Calculated properties

[r²SCAN] InGaZnO4 (P2/m), Ga on Zn's site, Ga and Zn ordered in rows, charge +1: Bader charge on a single In atom at 3.5 Å from the defect centre = 1.94 e